DFT results

La2OsI2 [R-3m]; vdW-DF3-opt2; net magnetic moment 0.0 μB per atom
Re3AgNa2O12 [C2/c]; r2SCAN+rVV10; net magnetic moment 0.0 μB per atom